DFT results

We ran r²SCAN on the (001) surface of α-cristobalite GeO2 (P41212) (9.0 Å film) and found that its E_surf is 1.7 J m-2.
When the (11-20) surface of CaAgAs (P63/mmc, No. 194) (6.6-Å-thick slab) is calculated with r²SCAN, the ionisation energy is 4.5 eV.
When the (100) surface of D0a TaNi3 (8.5-Å-thick slab) is calculated with SevenNet-0 (machine-learned potential), the E_surf is 1.8 J m-2.
When a substitutional Sb impurity at the Te site (Sb(Te)) (site 3 of 4) in ordered MoS0.25Se0.75Te (P3m1, No. 156) (1/12 substitution) is calculated with LDA (remark: doubtful), the net spin magnetic moment per cell is 0.000 μB and the largest on-site spin moment is 0.000 μB.
We ran PET-OMat-S (machine-learned potential) on Hf4Ti2C3N3 (C2/m, No. 12) and found that its formation enthalpy is -1.4 eV per atom.
We ran PET-OMat-S (machine-learned potential) on the (11-20) surface of CaGa2As2 (R-3m, No. 166) (8.1-Å-thick slab) and found that its E_surf is 0.7 J m-2.
We ran PBEsol on a substitutional Ru impurity at the Co site (Ru(Co)) (8-fold site) in Fe5Co4Pd (P4/mmm, No. 123) (dopant: Ru, 25%) and found that its electronic DOS in a window of about ±0.4 eV centered on the Fermi energy is 1.029 states/eV per atom, its spin polarization near the Fermi level is -40.40 %, its net spin magnetic moment per cell is 17.73 μB and its largest on-site spin moment is 2.769 μB.
We ran PBEsol on a neutral C-on-N antisite defect (C(N)) in Zr3CN (R-3, No. 148) (relative to the pure elements, supercell of 30 atoms) and found that its defect formation enthalpy ΔHf is 2.2 eV.
We ran PBEsol on the (11-20) surface of Sn2GeSeTe2 (P3m1) (4.3 Å film) and found that its electron affinity χ is 3.9 eV.
We ran r²SCAN on the (001) surface of rutile RuO2 (6.2-Å-thick slab) and found that its work function is 4.5 eV. When RuO2 (P42/mnm) is measured, the work function is 4.8 eV.
When InAg3 (I4/mmm, No. 139) is calculated with PBE, the electronic DOS in a window of about ±0.4 eV centered on the Fermi energy is 0.310 states/eV per atom and the enthalpy of mixing ΔH_mix with respect to pure I4/mmm indium and I4/mmm silver is -40.37 meV per atom.
When a sheet of HfZrSn2S8 (Pm) (2 layers) is calculated with HSE06@PBE, the ionisation energy is 7.2 eV.
When a substitutional As impurity at the Ge site (As(Ge)) (site 3 of 3) in ordered Ge0.25Si0.75 (P3, No. 143) (1/9 substitution) is calculated with PBE, the substitution energy is 0.4 eV.
We ran r²SCAN on a (110) thin film of CoFe (~8 Å thick, outermost Fe replaced by Ti) (remark: doubtful) and found that its work function is 4.3 eV.
We ran PBE+D3 on ordered In0.5Ga0.5AlO3 (R3, No. 146) and found that its calculated maximum gap around the Fermi energy is 2.845 eV and its calculated E_gap (HOMO-LUMO) is 2.845 eV.
When the (010) surface of ordered Ga0.5Al0.5Sb (Cm, No. 8) (8.4-Å-thick slab) is calculated with PBE, the average nearest-neighbor distance is 2.739 angstrom, the height difference between the highest and lowest nuclei in the film is 6.635 angstrom and the separation of the closest pair of atoms is 2.632 angstrom.
When a substitutional Sb impurity at the Mo site (Sb(Mo)) in MoRe3S4Te4 (R3m, No. 160) (1/4 substitution) is calculated with r2SCAN+D3(BJ) (remark: doubtful: it includes the strain energy of another functional's geometry), the substitution energy is 3.0 eV.
We ran PBE0@PBE on the (11-20) surface of alpha-NaFeO2-type KBiS2 (6.1-Å-thick slab) and found that its electron affinity χ is 2.9 eV.
We ran LDA on a two-dimensional (2D) nanosheet of CaPb3I8 (P-3m1, No. 164) (2-layer-thick film) and found that its ionisation energy is 6.5 eV.
When O substituting for N (next to 3 Al and 1 Ga) in InGa2Al2N5 (R3m) (6.67% O) is calculated with r²SCAN, the lattice parameter a is 3.214 angstrom, the unit cell dimension c is 40.05 angstrom, the doped-site bond distance d_avg, averaged over the 4 nearest neighbours is 2.032 angstrom and the atomic volume change ΔΩ/Ω0 is 1.115 %.
We ran PBEsol on the (010) surface of YTlBr4 (Cmmm) (5.2 Å film) and found that its ionisation energy is 6.5 eV.
When a neutral Ge vacancy (next to 1 Ge and 3 Si) in SiGe (Pmm2) (32-atom cell, Ge-rich) is calculated with PET-OMat-S (machine-learned potential), the defect formation enthalpy ΔHf is 3.3 eV.
When ordered SnSi1.5Ge0.5C2 (Cm, No. 8) is calculated with r2SCAN+rVV10+SOC, the electronic DOS in a window of about ±0.4 eV centered on the Fermi energy is 0.094 states/eV per atom.
When a two-dimensional (2D) nanosheet of 2H-WSSe (1-layer) is calculated with PBE (remark: doubtful), the electron affinity χ is 3.2 eV.